First-principles data

formula; symmetry; system; functional; result
BaCd2As2; Pnma; -; HSE06+D3; energy of formation -0.7 eV/atom
RbCuO; Cmcm; -; r2SCAN+U; net moment 0.0 μB/atom
Mo2O3; R-3c; temperature: 300; r2SCAN+U; "share of the heat-carrying phonons' scattering that is by four-phonon collisions at 300 K by the Boltzmann equation in r2SCAN+U 2.1 %; free path beyond which half of the heat is carried at 300 K by the Boltzmann equation in r2SCAN+U 104.2 nm"
BiMnGaO5; Pbam; -; r2SCAN+U; volume 12 Å³/atom
MgAl2SiP4; P-42m; -; r2SCAN+rVV10; net moment 0.0 μB/atom
Y4BS3; I4/mmm; -; PBEsol; energy of formation -1.7 eV/atom
Ta2In2CS2; R-3m; -; vdW-DF3-opt2; "density 8.37 g/cm³; energy above competing phases 5 meV/atom; states at Fermi level 0.33 per eV per atom"
Al2Se3; Imm2; temperature: 300; Boltzmann equation in PET-MAD, on a structure that the potential relaxed and DFT didn't; "mean lattice thermal conductivity at 300 K by the Boltzmann equation in a learned potential 10.35 W/(m K); lattice thermal conductivity in its best direction at 300 K by the Boltzmann equation in a learned potential 15.92 W/(m K); lattice thermal conductivity in its worst direction at 300 K by the Boltzmann equation in a learned potential 7.16 W/(m K); ratio of the best direction's lattice thermal conductivity to the worst's at 300 K by the Boltzmann equation in a learned potential 2.22; mean lattice thermal conductivity with one isotope of each element at 300 K by the Boltzmann equation in a learned potential 10.97 W/(m K); mean width of the phonons, as a share of their frequency, at 300 K by the Boltzmann equation in a learned potential 0.86 %"